Task: estimate the r²SCAN+rVV10 result for MoOF4 adsorbed on a full inhibitor layer of bis(dimethylamino)dimethylsilane (bound by SiMe2(NMe2)2 → SiC4H12N* + C2H6N*; 1.3 per nm²), less one molecule per cell, on clean W(110) (cell footprint 1.48 nm²).
Answer: shortest distance from the molecule's O to the surface's W 2.01 Å, shortest distance from the molecule's Mo to the surface's W 2.66 Å, height of the precursor's Mo above the undisturbed layer's top heavy atom -1.5 Å and net Bader charge of the adsorbed molecule -1.89 e